Computed values

According to DFT (PBEsol), a Fe2Co(010) slab in No. 69 (6.0 Å slab) has a density of states within about 0.2 eV of the Fermi energy of 0.889 states/eV per atom, a spin polarization near the Fermi level of -56.13 % and a maximum local spin moment of 2.684 Bohr magnetons.